{"compound": "KLa20Ag3S32", "space_group": "I-4", "system": "(100) surface", "method": "r²SCAN", "γ_surf [J/m²]": 0.60}
{"compound": "Rb2HgSiSe4", "space_group": "I-42m", "system": "(211) surface plane", "method": "r²SCAN", "γ_surf [J/m²]": 0.28}
{"compound": "NbRh", "space_group": "P4/mmm", "system": "(112) surface", "method": "r²SCAN", "γ_surf [J/m²]": 2.49}
{"compound": "TaV3C2", "space_group": "Imma", "system": "(001) surface plane", "method": "r²SCAN", "γ_surf [J/m²]": 3.19}